| Crystal | Symmetry | System | Theory | Remark | Result |
|---|---|---|---|---|---|
| hexagonal La2O3 | P-3m1 | Sc migration by the vacancy mechanism, path: the lowest for long-range travel within one plane, on La's site, paired with a vacancy of La, charge -3 | HSE06 | a rival form or path lies close; not checked against measurements | migration volume (positive if pressure raises the barrier) 7.7 Å³; slope of the migration barrier with tensile biaxial strain in the (001) plane -108 meV/%; slope of the migration barrier with tensile strain under uniaxial stress along [100] (minimum over orientations) -144 meV/%; slope of the migration barrier with tensile strain under uniaxial stress along [100] (maximum over orientations) 207 meV/% |
| α-quartz germanium(IV) oxide | - | Co diffusing interstitially, path: the lowest for long-range travel along one line, charge +2 | HSE06 | a rival form or path lies close; not checked against measurements | migration volume (positive if pressure raises the barrier) -2.8 Å³ |
| wurtzite BeO | P63mc | Ni migration by the vacancy mechanism, path: the lowest for long-range travel within one plane, on Be's site, paired with a vacancy of Be, charge -2 | PBEsol | a rival form or path lies close; not checked against measurements | migration volume (positive if pressure raises the barrier) 1.1 Å³ |
| zinc-blende GaAs | F-43m | Ni migration by the interstitial mechanism, path: the lowest for long-range travel, charge 0 | r2SCAN | this method missed its lab check | migration volume (positive if pressure raises the barrier) -2.0 Å³; slope of the migration barrier with tensile biaxial strain in the (001) plane (minimum over orientations) 6 meV/%; slope of the migration barrier with tensile biaxial strain in the (001) plane (maximum over orientations) 19 meV/%; slope of the migration barrier with tensile strain under uniaxial stress along [110] (minimum over orientations) -5 meV/%; slope of the migration barrier with tensile strain under uniaxial stress along [110] (maximum over orientations) 19 meV/% |